Simulation summary

| Formula | lab value | Method | Electronic density of states near the Fermi level (within about 0.2 eV) [states/eV per atom] | Average band velocity magnitude at EF [10⁵ m/s] | Arithmetic mean of the Voigt and Reuss shear moduli [GPa] | Hill Young's modulus EH [GPa] | C11 [GPa] | C12 [GPa] |
|---|---|---|---|---|---|---|---|---|
| face-centered cubic rhenium | Re (P63/mmc): shear modulus = 178.6 GPa; Re (hcp, P63/mmc): Young's modulus = 461 GPa | DFT-LDA | 0.838 | 7.636 | 206.5 | 530.2 | 619.4 | 303.5 |